Calculations on the reaction [I]* + Hf(NMe2)4 → NMe2* + [I]Hf(NMe2)3 (Hf(NMe2)4 = tetrakis(dimethylamido)hafnium) at a full inhibitor layer of iodoethane (bound by EtI → C2H4* + I* + ½ H2; 2.7 per nm²) on clean tungsten (110) surface (1.48 nm² cell) with r2SCAN+rVV10 (remark: an unconfirmed saddle) yield a d$_{TS}$(Hf–I), reacting atoms of 3.41 angstrom, a d$_{TS}$(Hf–N), reacting atoms of 2.47 angstrom and a d$_{TS}$(N–W), reacting atoms of 2.60 angstrom.